According to PET-OMat-S (machine-learned potential), stishovite (SiO2) in P42/mnm (at 4 GPa) has a relative enthalpy ΔH vs. the P41212 polymorph of 46.27 meV per atom.